Calculated properties

Compound	Space group	System	Theory	Remark	Lowest resonant phonon-scattering frequency (sharp or broad, from the scattering phase shifts) [THz]
zinc-blende ZnSe	F-43m	Si on Zn's site, charge +2	HSE06 (partly with r²SCAN force constants) + T-matrix	not checked against measurements; the defect's scattering is probably a little low; a charged defect's resonance can depend on the cell's size	2.9
Ge-I	-	Se(Ge), electrically neutral	r²SCAN + T-matrix	not checked against measurements; rough, as its electronic state depends on the k-points; sensitive to a small gap between the defect's levels	4.6
AlSb	F-43m	As on Sb's site, neutral	PBEsol (partly with r²SCAN force constants) + T-matrix	not checked against measurements	2.8
2H-AlN	-	Pd(Al), q = -3	r²SCAN + T-matrix	not checked against measurements; the defect's scattering is probably a little low; a charged defect's resonance can depend on the cell's size	1.9
4H-SiC	P63mc	As on Si's site, 4H polytype, quasi-cubic (k) Si site, charge +1	r²SCAN + T-matrix	not checked against measurements; the defect's scattering is probably a little low; a charged defect's resonance can depend on the cell's size	7.2
α-Al2O3	R-3c	Ni(i), q = +2, 2 unpaired spins	PBEsol (partly with r²SCAN force constants) + T-matrix	not checked against measurements; the defect's scattering is probably a little low; a charged defect's resonance can depend on the cell's size; leaves out scattering by the defect's spin or reorientation	5.8
β-Ga2O3	C2/m	Al on Ga's site, tetrahedral Ga site, neutral	HSE06 (partly with r²SCAN force constants) + T-matrix	not checked against measurements	5.3
MgO	Fm-3m	B(Mg), net charge -1, off-centre B in the optimised geometry	PBEsol (partly with r²SCAN force constants) + T-matrix	not checked against measurements; the defect's scattering is probably a little low; a charged defect's resonance can depend on the cell's size	4.8
zinc-blende Ge0.5Si0.5	-	Cd(Si), ordered model, q = -2	HSE06 (partly with r²SCAN force constants) + T-matrix	not checked against measurements; the real, disordered material conducts heat much less well	1.8
ZnInGaO4	R3m	Ba(In), ordered model, q = -1	HSE06 (partly with r²SCAN force constants) + T-matrix	not checked against measurements; the defect's scattering is probably a little low; a charged defect's resonance can depend on the cell's size; the real, disordered material conducts heat much less well	1.3
bixbyite In2O3	Ia-3	Fe(In), S6 In site, charge state +1, 4 unpaired e⁻	r²SCAN + T-matrix	not checked against measurements; the defect's scattering is probably a little low; a charged defect's resonance can depend on the cell's size; leaves out scattering by the defect's spin or reorientation; the change in the bonds probably reaches beyond the atoms calculated	3.8
c-Si	-	Zn(Si), charge state 0, 2 unpaired spins	PBEsol (partly with r²SCAN force constants) + T-matrix	not checked against measurements; leaves out scattering by the defect's spin or reorientation; rough, as its electronic state depends on the k-points	2.6